Computed values

formula & symmetry & functional & result & lab value \\
\hline
NiOsY2Ge4 & Amm2, No. 38 & GGA-PBEsol & volumetric mass density 8.177 g/cm³; mean NN distance 2.523 Å; lattice constant a 4.233 Å; unit cell dimension b 4.091 Å; lattice constant c 16.82 Å; average Os-site bond length (5 nearest neighbors) 2.447 Å & - \\
CdTe & I4/mmm & r2SCAN+rVV10 & volumetric mass density 6.254 g/cm³; mean NN distance 2.915 Å; lattice constant a 4.137 Å; lattice constant c 14.90 Å; average Cd-site bond length (6 nearest neighbors) 3.100 Å & CdTe (F-43m): density 5.84 g/cm³ \\
Ga2Cd & I4/mmm, No. 139 & r²SCAN & volumetric mass density 7.210 g/cm³; mean NN distance 2.922 Å; average Cd-site bond length (12 nearest neighbors) 3.057 Å & - \\
BiTlCs2Cl6 & Fm-3m, No. 225 & r²SCAN & volumetric mass density 3.978 g/cm³; mean NN distance 3.000 Å; lattice constant a 11.42 Å; average Bi-site bond length (6 nearest neighbors) 2.701 Å & - \\
FeLaS3 & Pnma, No. 62 & GGA-PBEsol & volumetric mass density 5.192 g/cm³; mean NN distance 2.434 Å; lattice constant a 6.787 Å; unit cell dimension b 9.108 Å; lattice constant c 6.021 Å; average S-site bond length (2 nearest neighbors) 2.345 Å & - \\
H8Ni3P2O12 & P21/c, No. 14 & HSE & volumetric mass density 3.477 g/cm³; mean NN distance 1.333 Å; lattice constant a 8.959 Å; unit cell dimension b 4.568 Å; lattice constant c 10.46 Å; lattice parameter β (conventional cell) 102.0 deg & - \\
LaO2 & Fm-3m, No. 225 & r²SCAN & volumetric mass density 6.019 g/cm³; mean NN distance 2.483 Å; lattice constant a 5.735 Å; min. NN distance for La 2.483 Å & - \\
Y3MgLi2S6 & C2/m, No. 12 & r²SCAN & volumetric mass density 3.460 g/cm³; mean NN distance 2.674 Å; lattice constant a 6.665 Å; unit cell dimension b 11.55 Å; lattice constant c 6.586 Å; lattice parameter β (conventional cell) 109.6 deg & - \\
Zr3Cu4SiGe & P-6 & r²SCAN & volumetric mass density 7.428 g/cm³; mean NN distance 2.510 Å; lattice constant a 6.371 Å; lattice constant c 3.998 Å; average Zr-site bond length (15 nearest neighbors) 3.010 Å & - \\
In2AlCu3Rh6 & C2/m, No. 12 & GGA-PBEsol & volumetric mass density 10.59 g/cm³; mean NN distance 2.568 Å; lattice constant a 8.657 Å; unit cell dimension b 5.977 Å; lattice constant c 6.735 Å; lattice parameter β (conventional cell) 106.7 deg & - \\
Co5Cr & P4/mmm, No. 123 & GGA-PBEsol & volumetric mass density 9.252 g/cm³; mean NN distance 2.437 Å; lattice constant a 2.442 Å; lattice constant c 10.44 Å; min. NN distance for Co 2.435 Å & - \\
W2Ru & P-3m1 & r²SCAN & volumetric mass density 17.01 g/cm³; mean NN distance 2.656 Å; lattice constant a 4.402 Å; lattice constant c 5.455 Å; mean distance between the W site and its first-shell neighbors 2.812 Å & - \\